Cu2Ti4N [Fd-3m] | r²SCAN | shortest Ti–N bond length 2.11 Å | shortest Ti–Cu bond length 2.47 Å